Computed values

[PBEsol] Q³ α-cristobalite SiO2(101) surface (4.9 SiOH nm⁻²), band of the Hf-Cl stretch of Cl bonded to Hf (mixed with the Hf-O stretch of OH bonded to Hf and Si; the lower in wavenumber of 2 such; one mode per cell) at the reacting site after the step O-HfCl3* + MeOH → O-HfCl2(OMe)* + HCl (earlier: HfCl4 binds at O-H and loses Cl as HCl), 1.6 nm² cell (remark: not checked against measurements; the product may have lower forms; less sure, as it couples to atoms that were held): integrated IR absorption intensity per cell, polarised along the surface normal = 4.8 km/mol
[PBEsol] (0001) face of beta-Si3N4 carrying 6.0 NH2 sites and 6.0 NH sites per nm², band of the rock of CH2 bonded to C and N (mixed with the rock of CH3 bonded to C; the lower in wavenumber of 2 such; one mode per cell) at the reacting site after the step N-Hf(NH2)(NEtMe)2* + NH3 → N-Hf(NH2)2(NEtMe)* + HNEtMe (earlier: Hf(NEtMe)4 binds at N-H and loses NEtMe as HNEtMe, then NH3 replaces the grafted group's NEtMe with NH2, releasing HNEtMe), 1.5 nm² cell (remark: not checked against measurements; the product may have lower forms; rough, from few k-points): absolute IR intensity A per cell (E ∥ surface, both directions summed) = 0.7 km/mol
[r²SCAN+rVV10] otherwise H-covered Si(001)-2×1, band of the umbrella of CH3 bonded to Si (one mode per cell) at the reacting site after the step SiH3CH3(g) → SiH3* + CH3* (at the two atoms of one dimer (bare Si and bare Ge)), 2.4 nm² cell (remark: not checked against measurements; the product may have lower forms): integrated IR absorption intensity per cell, polarised along the surface normal = 6.8 km/mol
[r²SCAN+rVV10] bare Ru(0001) surface, band of the rock of CH3 bonded to In (the lower in wavenumber of 2 such; 3 modes per cell) at the reacting site after the step InMe3 → InMe2* + Me*, 1.0 nm² cell (remark: not checked against measurements; the product may have lower forms): integrated IR absorption intensity per cell, polarised along the surface normal = 0.2 km/mol